First-principles data

r2SCAN predicts that CuIn (space group Pm-3m, #221) has a density of states within about 0.2 eV of the Fermi energy of 0.382 states/eV per atom and a ⟨vF⟩ of 10.88 10⁵ m/s. RPBE gives WMo (space group P4/mmm) a density of states within about 0.2 eV of the Fermi energy of 0.545 states/eV per atom.